{"compound": "K4ZnSeS2", "space_group": "P-1, triclinic", "method": "HSE", "mean atomic volume [Å³/atom]": 30}
{"compound": "Co3RhSn3Ge3Te6", "space_group": "R-3, rhombohedral", "method": "r²SCAN", "mean atomic volume [Å³/atom]": 23}